Relaxed structures from a DFT study of C on Si's site near the interface of nitrided SiO2 on the polar faces of 4H-SiC

They can include metastable forms and reference structures, such as a clean host or a free molecule. Learned potentials proposed many of the starting structures, and made any amorphous part.

A periodic cell (C167H6N26O124Si243, charge -2), relaxed in HSE06:
566
Lattice="10.6704 11.089 0 -11.524 11.089 0 -0.4669 -0.38 26.8402" pbc="T T T"
C 7.56 11.758 0.565
C 3.291 7.268 0.718
C 0.214 7.907 0.7
C -9.507 13.112 0.72
C -1.428 13.932 0.662
C 2.859 18.355 0.713
C -0.235 18.988 0.692
C -0.977 2.917 0.826
C -4.759 6.504 0.777
C -3.556 11.66 0.806
C 1.651 13.12 0.762
C -5.177 17.581 0.756
C 1.214 5.024 0.878
N 8.37 8.757 0.914
N -5.702 9.519 0.936
N 5.408 9.542 0.906
N -0.54 10.918 0.919
C 0.768 16.109 0.862
N -0.987 22.026 0.922
N -2.719 8.739 0.955
N -8.656 10.21 0.966
N 2.459 10.215 0.974
N -6.526 12.415 0.953
N 4.586 12.439 0.968
N -4.417 14.637 1.003
N 6.667 14.671 1.004
N -7.327 15.33 0.988
N 3.767 15.346 1.009
N -2.275 16.877 1.012
N -1.856 5.795 1.057
Si -6.073 7.834 1.329
Si 5.032 7.821 1.301
Si -1.052 9.251 1.317
Si -3.989 9.995 1.343
Si 7.102 9.976 1.279
Si -1.871 12.136 1.283
Si 9.302 12.197 1.325
Si -4.793 12.883 1.341
Si 1.557 19.607 1.348
Si -1.483 20.342 1.309
Si 0.767 3.298 1.435
Si 2.955 5.48 1.427
Si -3.051 7.057 1.448
Si 1.996 8.516 1.36
Si -6.952 10.724 1.386
Si 4.14 10.726 1.394
Si -9.947 11.383 1.369
Si 1.147 11.376 1.374
Si 6.258 12.965 1.377
Si -7.757 13.63 1.366
Si 3.348 13.652 1.421
Si 0.307 14.366 1.377
Si -2.748 15.155 1.372
Si -5.664 15.811 1.422
Si 2.504 16.575 1.43
Si -3.476 18.125 1.416
Si -2.323 4.113 1.465
Si -0.16 6.218 1.483
Si 5.416 15.848 1.452
Si -0.6 17.299 1.478
C -6.111 7.736 3.241
C 4.994 7.749 3.218
C -0.969 9.208 3.237
C 7.131 10.003 3.207
C -1.818 12.192 3.235
C 9.257 12.196 3.232
C 1.56 19.557 3.248
C -1.398 20.299 3.224
C 0.745 3.308 3.307
C -2.268 4.059 3.331
C 2.884 5.537 3.303
C -0.119 6.26 3.339
C -3.123 7.021 3.323
C 1.991 8.473 3.256
C -3.983 9.954 3.276
C -6.962 10.702 3.279
C 4.144 10.708 3.279
C -9.948 11.441 3.265
C 1.156 11.441 3.269
C -4.832 12.921 3.275
C 6.287 12.92 3.268
C -7.815 13.653 3.272
C 3.295 13.657 3.3
C 0.305 14.387 3.267
C -2.68 15.132 3.27
C -5.667 15.89 3.301
C 5.429 15.894 3.323
C 2.446 16.625 3.302
C -0.55 17.345 3.33
C -3.541 18.116 3.291
Si 0.302 1.58 3.893
Si 2.456 3.803 3.915
Si -0.548 4.536 3.934
Si -3.541 5.303 3.945
Si 4.588 6.033 3.903
Si 1.593 6.761 3.916
Si -1.409 7.514 3.923
Si -4.405 8.258 3.912
Si 6.7 8.268 3.867
Si -7.39 8.979 3.881
Si 3.709 8.979 3.877
Si 0.718 9.716 3.887
Si -2.267 10.462 3.858
Si 8.841 10.46 3.855
Si -5.245 11.201 3.896
Si 5.851 11.204 3.894
Si -8.235 11.934 3.9
Si 2.858 11.932 3.908
Si -0.135 12.663 3.888
Si -3.119 13.399 3.874
Si 7.983 13.415 3.907
Si -6.094 14.147 3.901
Si 5.005 14.158 3.919
Si 2.01 14.89 3.905
Si -0.983 15.611 3.909
Si -3.959 16.375 3.901
Si 4.148 17.123 3.92
Si 1.157 17.848 3.914
Si -1.834 18.598 3.91
Si 0.295 20.803 3.881
C 0.3 1.588 5.788
C 2.446 3.817 5.804
C -0.549 4.549 5.816
C -3.542 5.301 5.826
C 4.581 6.045 5.796
C 1.588 6.772 5.809
C -1.411 7.516 5.812
C -4.408 8.247 5.814
C 6.696 8.263 5.777
C -7.389 8.981 5.792
C 3.711 8.986 5.786
C 0.727 9.719 5.788
C -2.26 10.458 5.773
C 8.838 10.46 5.764
C -5.253 11.205 5.804
C 5.851 11.208 5.796
C -8.236 11.944 5.799
C 2.865 11.943 5.802
C -0.12 12.679 5.788
C -3.112 13.419 5.784
C 7.987 13.418 5.801
C -6.098 14.168 5.798
C 5.008 14.164 5.807
C 2.014 14.903 5.796
C -0.975 15.634 5.798
C -3.963 16.389 5.793
C 4.148 17.126 5.81
C 1.159 17.859 5.806
C -1.835 18.607 5.798
C 0.3 20.806 5.783
Si 0.738 3.317 6.41
Si -2.263 4.065 6.414
Si 2.878 5.545 6.412
Si -0.127 6.287 6.414
Si -3.119 7.027 6.435
Si -6.108 7.759 6.432
Si 4.995 7.765 6.415
Si 2.007 8.496 6.424
Si -0.981 9.241 6.416
Si -3.97 9.977 6.41
Si 7.131 9.979 6.407
Si -6.957 10.71 6.417
Si 4.141 10.711 6.416
Si -9.941 11.441 6.4
Si 1.154 11.443 6.401
Si -1.834 12.181 6.386
Si 9.266 12.179 6.398
Si -4.818 12.931 6.407
Si 6.282 12.93 6.424
Si -7.796 13.673 6.41
Si 3.298 13.672 6.41
Si 0.307 14.403 6.405
Si -2.691 15.148 6.393
Si -5.67 15.893 6.411
Si 5.424 15.894 6.432
Si 2.445 16.63 6.415
Si -0.556 17.37 6.403
Si -3.544 18.115 6.408
Si 1.58 19.582 6.425
Si -1.405 20.327 6.411
C 0.738 3.325 8.296
C -2.268 4.078 8.289
C -5.249 4.811 8.322
C 2.88 5.552 8.295
C -0.131 6.297 8.294
C -3.113 7.031 8.328
C -6.108 7.763 8.325
C 4.993 7.768 8.31
C -9.093 8.498 8.328
C 2.007 8.5 8.326
C -0.976 9.247 8.313
C -3.97 9.981 8.31
C 7.129 9.984 8.304
C -6.96 10.714 8.318
C 4.14 10.717 8.316
C -9.939 11.441 8.284
C 1.16 11.442 8.284
C -1.833 12.182 8.272
C 9.265 12.181 8.28
C -4.817 12.941 8.304
C 6.28 12.941 8.315
C -7.791 13.681 8.292
C 3.306 13.684 8.293
C 0.311 14.416 8.291
C -2.695 15.168 8.272
C -5.674 15.902 8.305
C 2.451 16.639 8.298
C -0.559 17.386 8.285
C -3.541 18.123 8.306
C -1.404 20.338 8.309
Si -1.002 2.827 8.866
Si -3.965 3.584 8.939
Si 1.166 5.087 8.888
Si -1.826 5.795 8.938
Si -2.683 8.762 8.941
Si -5.677 9.484 8.946
Si 5.422 9.486 8.942
Si -11.638 10.973 8.934
Si -0.542 10.974 8.929
Si -3.537 11.708 8.924
Si 7.561 11.708 8.934
Si -6.525 12.445 8.932
Si 4.57 12.447 8.938
Si -9.487 13.157 8.885
Si 1.609 13.158 8.884
Si -1.43 13.916 8.854
Si -4.391 14.672 8.921
Si -7.377 15.407 8.939
Si 0.737 16.175 8.885
Si -2.255 16.883 8.921
Si -5.249 17.627 8.934
Si -0.135 19.099 8.949
Si -3.11 19.851 8.934
Si -4.823 6.537 8.952
Si -7.811 7.267 8.96
Si 3.289 7.27 8.952
Si 0.294 8.011 8.952
Si -8.667 10.224 8.955
Si 2.43 10.225 8.954
Si 3.717 15.407 8.95
C -1.01 2.833 10.716
C -9.477 13.153 10.747
C 1.622 13.154 10.746
C -1.436 13.923 10.704
C 0.741 16.196 10.747
C -3.957 3.597 10.834
C 1.166 5.107 10.75
C -1.822 5.8 10.84
C -4.819 6.543 10.849
C -2.68 8.777 10.836
C -5.683 9.48 10.848
C 5.416 9.485 10.843
C -11.63 10.99 10.84
C -0.532 10.988 10.834
C -3.534 11.72 10.822
C 7.563 11.722 10.832
C -6.531 12.451 10.829
C 4.566 12.454 10.835
C -4.383 14.686 10.815
C -7.375 15.418 10.849
C -2.249 16.89 10.825
C -5.246 17.636 10.83
C -3.106 19.869 10.831
C -7.818 7.266 10.868
C 3.281 7.269 10.861
C 0.282 8.013 10.862
C -8.673 10.224 10.869
C 2.425 10.226 10.867
C 3.722 15.417 10.862
C -0.147 19.104 10.861
Si 0.734 3.333 11.139
Si 0.307 14.422 11.133
Si -1.386 1.143 11.432
Si -2.229 4.065 11.437
Si -3.102 7.048 11.441
Si -3.977 9.999 11.446
Si -1.812 12.231 11.417
Si -4.823 12.962 11.422
Si 6.273 12.963 11.438
Si -2.656 15.153 11.417
Si -3.531 18.137 11.425
Si -5.229 4.822 11.484
Si 2.844 5.541 11.484
Si -0.118 6.276 11.493
Si -6.111 7.75 11.494
Si 4.988 7.755 11.481
Si -9.112 8.492 11.489
Si 1.985 8.494 11.488
Si -0.975 9.278 11.47
Si 7.121 10 11.45
Si -6.955 10.724 11.458
Si 4.141 10.726 11.459
Si -9.932 11.482 11.501
Si 1.164 11.482 11.497
Si -7.816 13.691 11.451
Si 3.279 13.69 11.461
Si -5.655 15.913 11.458
Si 2.416 16.629 11.492
Si -0.545 17.363 11.482
Si -1.403 20.371 11.476
C 0.736 3.335 12.864
C 0.31 14.423 12.858
C -1.367 1.179 13.33
C -3.092 7.07 13.308
C -3.986 10.017 13.331
C 7.109 10.018 13.338
C -1.793 12.265 13.311
C -4.838 12.984 13.289
C 6.256 12.983 13.308
C -2.618 15.147 13.331
C -3.52 18.155 13.291
C -2.191 4.061 13.354
C -5.186 4.841 13.402
C 2.822 5.512 13.423
C -6.128 7.727 13.416
C 4.969 7.736 13.399
C -9.128 8.486 13.375
C 1.964 8.491 13.376
C -0.979 9.318 13.377
C -6.957 10.716 13.351
C 4.137 10.719 13.35
C -7.831 13.714 13.358
C 3.264 13.711 13.372
C -5.613 15.935 13.366
C 2.395 16.596 13.432
C -0.552 17.344 13.438
C -1.407 20.412 13.39
C -0.129 6.26 13.453
C -9.927 11.513 13.492
C 1.165 11.513 13.486
Si 0.361 1.848 13.888
Si -2.689 2.37 13.91
Si 2.214 3.745 13.876
Si -0.371 4.39 13.894
Si -3.424 5.345 13.933
Si -7.414 8.987 13.932
Si 3.68 8.99 13.928
Si -2.287 10.559 13.918
Si 8.8 10.567 13.945
Si -5.263 11.263 13.932
Si 5.827 11.261 13.943
Si -0.071 12.935 13.878
Si -3.112 13.456 13.889
Si 1.782 14.831 13.88
Si -0.802 15.476 13.879
Si -3.855 16.427 13.903
Si -1.84 18.677 13.946
Si 4.556 5.98 14.019
Si -1.416 7.6 13.973
Si -4.397 8.274 13.965
Si 6.701 8.271 13.956
Si -8.181 11.991 13.991
Si 2.907 11.987 13.997
Si -6.093 14.237 13.966
Si 4.997 14.231 13.999
Si -6.547 5.968 14.055
Si 1.565 6.742 14.095
Si -10.368 9.749 14.073
Si 0.716 9.755 14.072
Si 1.138 17.826 14.095
C 0.735 3.309 15.177
C 0.296 14.396 15.172
H -4.386 8.279 15.445
H 6.715 8.261 15.436
O -2.709 2.224 15.546
O -3.119 5.479 15.546
O 3.475 8.954 15.549
O -3.11 13.298 15.524
O -3.558 16.539 15.517
O -7.61 8.937 15.555
O -2.521 10.745 15.551
O 8.531 10.774 15.575
O -7.859 12.092 15.607
O 3.21 12.079 15.618
O 4.569 5.73 15.655
N -1.586 7.821 15.687
N -5.201 11.535 15.672
N 5.867 11.529 15.684
N -6.114 14.242 15.724
O 4.11 16.778 15.695
N -1.999 18.869 15.657
N 0.727 9.461 15.822
N 4.947 14.223 15.767
N 0.332 20.523 15.821
N 1.619 6.82 15.875
N 1.196 17.887 15.88
Si -3.569 11.863 16.146
Si 7.485 11.889 16.183
H 0.723 3.285 16.265
Si -8.95 8.433 16.321
Si 2.118 8.463 16.293
Si -6.444 12.603 16.259
Si 4.619 12.579 16.288
H 0.274 14.369 16.259
Si -2.109 6.367 16.45
Si -2.555 17.43 16.42
O -0.745 5.491 16.747
Si -0.626 8.834 16.737
Si -6.534 15.637 16.697
Si -1.035 19.876 16.681
Si 4.58 15.622 16.755
O -1.191 16.569 16.753
Si 0.609 6.302 17.217
Si 0.171 17.371 17.21
O -5.03 5.293 17.737
O -2.907 6.848 17.74
O 0.029 7.733 17.741
O -3.494 11.968 17.715
O -7.72 15.04 17.666
O -3.387 17.925 17.679
O -0.368 18.822 17.731
O -8.436 8.399 17.84
O 2.572 8.459 17.821
O 7.468 12.068 17.754
O -5.505 16.359 17.751
O -1.789 20.797 17.772
O -1.293 9.755 17.901
O 4.439 12.609 17.897
O -6.63 12.671 17.862
O 3.5 15.033 17.854
Si -4.741 17.593 18.484
O 1.184 5.708 18.632
Si -4.199 6.394 18.584
O 5.875 7.847 18.589
O 0.711 16.774 18.64
Si -7.576 13.749 18.652
O 0.338 0.611 18.783
Si 3.537 13.672 18.751
O -0.288 11.868 18.948
O 2.039 13.097 18.934
O -5.019 7.731 18.968
O -8.993 13.06 18.991
O -5.157 10.436 19.121
Si 10.005 10.479 19.16
Si -3.954 11.521 19.18
Si 2.408 8.922 19.346
O -8.961 10.399 19.348
O 1.889 10.45 19.307
Si -1.177 10.548 19.314
O 6.021 10.487 19.312
Si 7.213 11.591 19.268
Si -8.536 8.845 19.383
Si -9.765 11.782 19.568
Si 1.208 11.892 19.586
Si 5.487 8.987 19.685
O 8.589 10.921 19.719
O -2.667 10.813 19.835
O -3.571 5.723 19.894
Si -5.482 9.012 19.851
O -4.147 17.246 19.936
O 3.9 8.975 19.951
O -4.193 12.899 19.96
O -6.873 14.178 20.008
Si 0.749 6.38 20.095
O 1.437 7.875 20.119
O -7.074 8.805 20.077
O 7.077 12.946 20.135
O -1.383 17.467 20.112
Si 0.263 17.51 20.064
O 1.09 18.926 20.119
O -0.889 6.236 20.165
O 4.174 13.832 20.215
O -2.744 15.16 20.395
O -0.872 20.852 20.491
Si -2.765 16.766 20.638
O -0.496 9.972 20.704
Si -2.243 5.607 20.81
Si -3.643 13.975 21.043
O -2.124 4 21.075
O 6.169 8.549 21.068
O -4.665 9.087 21.238
O -10.114 11.838 21.155
O 1.025 12.033 21.196
Si -3.173 2.805 21.397
O 1.279 5.641 21.427
O 0.721 16.752 21.428
Si -6.464 13.873 21.536
Si 4.709 13.7 21.733
O -4.991 14.537 21.737
Si -10.996 10.613 21.782
O -6.338 12.26 21.805
Si 0.146 10.86 21.931
O 6.085 14.542 21.867
O -2.563 6.448 22.139
O 7.553 10.521 22.08
O -2.667 13.271 22.093
O 5.07 12.181 22.178
O -2.944 17.094 22.199
Si 6.634 9.248 22.428
O -7.589 14.454 22.492
O -2.533 1.909 22.577
O -0.654 0.14 22.661
Si -4.412 9.642 22.744
O 3.582 14.215 22.737
O -10.142 9.727 22.827
O 1.147 9.994 22.858
O -3.462 10.933 22.936
O -0.947 11.508 22.909
Si 8.481 11.473 22.983
Si 0.872 16.831 23.04
Si 1.42 5.649 23.061
O 7.505 8.204 23.243
Si -6.589 11.528 23.236
Si -2.411 12.131 23.192
O 5.377 9.805 23.265
O -5.849 10.099 23.308
O -8.154 11.249 23.368
Si -3.772 17.718 23.427
Si -3.335 6.86 23.48
O 2.365 6.901 23.481
O -3.759 8.41 23.523
Si 4.877 11.309 23.535
O 1.891 18.003 23.478
O 1.974 4.271 23.6
O 1.488 15.444 23.568
O -5.171 16.957 23.624
O -4.641 5.919 23.663
O -0.021 5.984 23.756
O 3.306 11.265 23.784
O -0.517 17.092 23.798
Si -9.246 10.308 24.058
Si -8.06 14.656 24.092
Si 2.865 14.779 24.055
Si 2.033 10.365 24.166
O -6.035 12.469 24.429
O 8.153 11.088 24.537
O -2.481 12.862 24.643
C -6.308 13.816 24.626
O 4.043 4.978 24.746
O -2.363 6.669 24.729
O -6.523 7.4 24.683
O 3.878 15.844 24.719
Si 5.304 5.943 24.847
Si -5.753 5.981 24.822
O 4.618 7.44 24.799
Si 3.009 7.517 24.815
Si -8.12 7.567 24.795
O 5.688 11.931 24.812
O -2.884 17.659 24.755
O -8.559 9.102 24.864
O 2.529 9.05 24.91
O -5.381 14.469 25.025
Si -0.939 6.033 25.078
O -10.083 11.2 25.103
O -8.898 13.57 25.069
O 2.487 13.636 25.136
Si -1.46 17.044 25.113
O -0.087 2.164 25.236
O 1.184 11.287 25.176
O -0.104 13.548 25.255
O -2.849 2.333 25.391
O -1.742 15.46 25.404
O -1.226 4.477 25.494
Si 7.159 11.925 25.529
Si -1.649 13.848 25.644
Si 1.407 1.643 25.663
Si 1.223 12.8 25.741
Si -1.39 2.907 25.847
O 2.123 17.841 26.138
O -4.965 5.95 26.223
O 2.5 6.763 26.168
O -0.279 7.095 26.15
O -5.36 17.043 26.216
O -0.756 18.128 26.153
H 0.788 4.652 26.627
H 0.333 15.757 26.611
